First-principles data

compound & symmetry & theory & net magnetic moment [μB/atom] \\
\hline
P2O2Te & P1 & r2SCAN+rVV10 & 0.00 \\
rhombohedral TaMn2C2 & R-3m & PBEsol & 0.71 \\